Computed values

Within PBEsol, the band of the C-H stretch of CH3 bonded to N (the 3rd highest in wavenumber of 3 such; one mode per cell) at the reacting site after the step Hf(NMe2)4 → Hf(NMe2)3* + NMe2* on Ge(100)-p(2×2) (clean, buckled dimers) (1.3 nm² per periodic cell) (remark: not checked against measurements; another conformer than in r2SCAN+rVV10; the product may have lower forms; rough, from few k-points) is found to have an in-plane IR intensity per cell (x + y) of 29 km/mol.

Within LAK with a full core hole on r2SCAN geometries, an O atom (neighbours Ga at 1.80 Å (which has 4 O), Ga at 1.88 Å (4 O), Zn at 1.95 Å (5 O)) in amorphous Ga-Zn-O with Ga:Zn = 1:1 (quenched sample no. 4, free of defects, convolved with a 1 eV broadening function, energies calibrated on the observed peak of ZnO) (remark: not checked against measurements; a learned potential made the glass) is found to have a X-ray absorption cross-section σ at O K-edge peak 1 of 4 of 1.16 Mb, a X-ray absorption cross-section σ at the 2nd of 4 O K-edge peaks of 0.99 Mb, an O K-edge absorption cross section at the 3rd of 4 peaks of 0.72 Mb and a peak absorption cross section σ_peak at the oxygen K edge (4th peak out of 4) of 0.47 Mb.